First-principles data

Crystal; Symmetry; Case; Method; Result
Ge₂Si₂Ti₃V; Pm, monoclinic; -; PBEsol; "density of states N(E) averaged over approximately EF ± 0.2 eV 0.611 states/eV per atom; shear modulus (VRH average) 79.22 GPa; Young's modulus (Voigt–Reuss–Hill average) 202.4 GPa; Poisson's ratio from the Hill-averaged bulk and shear moduli 0.277; isotropic aggregate VP 6.776 km/s; transverse wave speed cT in a polycrystalline solid 3.761 km/s"
Al₂IrPt; Cmme, orthorhombic; fixed IrCuAl₂ cell; LDA; density of states N(E) averaged over approximately EF ± 0.2 eV 0.426 states/eV per atom